HSE06 hybrid DFT predicts that Cr on Si's site in α-quartz SiO2 [P3221] (net spin 3 μB at charge -1 and 4 μB at charge -2, in a metastable form at charge -2) has a (-1/-2) double acceptor level above the valence band of 7.28 eV and a (-1/-2) double acceptor level below the conduction band of 0.55 eV.
rev-vdW-DF2 predicts that the reaction Ta((CH3)3CN)(N(CH3)2)(NH)* → Ta((CH3)3CN)(NH)* + N(CH3)2* on N-terminated ε-TaN(10-11) (remark: this method missed its lab check; the saddle has no imaginary mode on a rigid slab; the barrier may be too low, as DFT didn't follow the whole path) has an activation barrier relative to the adsorbed reactant of 1.09 eV.
r2SCAN meta-GGA predicts that a pair made of a N monovacancy and a Ga-for-Al substitution in AlN (charge state -1) (remark: the vacancy's electrons may be shared out unevenly) has a Q_Al (Bader, single atom at r = 2.1 Å from the defect centre) of 2.23 e, an Al Bader charge averaged over 2 atoms located 2.4 Å from the center of the defect of 1.69 e, a N Bader charge averaged over 2 atoms located 2.5 Å from the center of the defect of -2.23 e, a Q_N (Bader, single atom at r = 2.6 Å from the defect centre) of -2.25 e, a Q_N (Bader, single atom at r = 3.1 Å from the defect centre) of -2.41 e and a N Bader charge averaged over 2 atoms located 3.2 Å from the center of the defect of -2.41 e.
ωB97X-D3(BJ) predicts that the gas-phase complex formed between Al(CH₃)₃ and Si(OOH)(OSiH₃)₃ before they react to yield Al(OOSi(OSiH₃)₃)(CH₃)₂ and CH₄ (singlet; second reactant: a molecular model of a hydroperoxide; surface modeled: silica) has a ΔS with respect to the free reactants at 298 K and 1 bar of -200.9 J/(mol K), a bond length d_Al–O of the additional bond between the two reacting species of 2.03 angstrom, a MBO(Al–O) for the additional bond between reactants 1 and 2 of 0.38 and an overall charge on the first reactant's atoms by Hirshfeld (stockholder) partitioning of -0.19 e.
HSE06 on r2SCAN+rVV10 geometries gives w-GaN:Sc with Sc at 50% of cation sites ((0001) film, +2% biaxial strain, Ga₂₄Sc₂₄N₄₈ SQS cell, homogeneous polarization switching via the h-BN-like structure) a theoretical Eg (at the transition state) of 2.50 eV.
DFT (PBEsol) gives hexagonal Zn [P6₃/mmc, No. 194] an E_coh per atom of 1.58 eV atom⁻¹. As measured, Zn (hcp, P63/mmc) has a cohesive energy of 1.35 eV per atom (0 K).
r2SCAN+rVV10//rev-vdW-DF2 gives the reaction SiICH3* → SiCH3* + I* on Si-terminated C54-TiSi2(111) (remark: the same calculation in rev-vdW-DF2 missed its lab check) an activation barrier relative to the adsorbed reactant of 0.38 eV.
ωB97M(2)//PBE0-D3(BJ) gives the gas-phase reaction Ti(iPr)(NMe2)3 → TiH(NMe2)3 + propene (remark: not checked against measurements) a molar enthalpy of reaction, Δ_rH_m, at 298 K of 102.1 kJ/mol.
a collision-limit estimate on ωB97M(2)//PBE0-D3(BJ) gives the gas-phase reaction TiCp2(OH)2 → TiCp2(OH) + OH (remark: not checked against measurements) a log10(k∞,max/s⁻¹) at 200 °C of -18.2, a log10(k∞,max/s⁻¹) at 300 °C of -11.8 and a log10(k∞,max/s⁻¹) at 400 °C of -7.3.
r2SCAN ΔSCF predicts that Rh on Hf's site in monoclinic HfO2 [P21/c] (charge -3, atom: O with 2 Hf at 2.01 to 2.10 Å and 1 Rh at 2.10 Å, 2.1 Å from the defect) (remark: such values missed their lab check) has an O 1s binding energy shift with respect to the corresponding site in the pristine bulk of -0.92 eV, an O 1s BE shift referenced to the mean over O sites in the pristine host of -1.17 eV, an O 1s BE shift due to initial-state effects, relative to the same lattice site in the pristine bulk of -0.64 eV and a screening contribution to the O 1s binding-energy shift with respect to the corresponding site in the pristine crystal of -0.28 eV.
r2SCAN+rVV10 gives the reaction SiH4(g) → SiH3* + H* (dissociative adsorption) at the two atoms of the upper terrace's last dimer (bare Si and bare Si) on 2×1-reconstructed Si(001) with rebonded SB steps, otherwise H-terminated (4.73 nm² surface cell) a zero-point vibrational energy (ZPVE) correction to the barrier height, measured from the adsorbed state of 0.00 eV, a zero-point energy correction to the transition-state energy relative to the separated reactants of 0.02 eV, a change in the pre-reaction adsorption energy on including ZPE of 0.02 eV and a zero-point vibrational energy (ZPVE) correction to the reaction energy of the product relative to the separated reactants of 0.05 eV.
LC-ωPBE-D3(BJ)/SMD//B3LYP-D4 predicts that the wet-etch step in which HF in water breaks the Ge-Si bond of the SiGe cluster model GeH₃-SiH₃ (reactants plus 3 explicit H2O, etchant conc. 1 M, direct non-adduct route) (remark: this method missed its lab check; ωB97M-V's barriers for Ge and SiGe are far above those from measured etch rates) has a Gibbs free energy barrier at 25 °C (largest rise from the reactants or any preceding minimum) of 177.5 kJ/mol and a base-10 logarithm of the per-bond Eyring rate in s⁻¹ at 25 °C and an etchant concentration of 1 mol L⁻¹ of -18.3.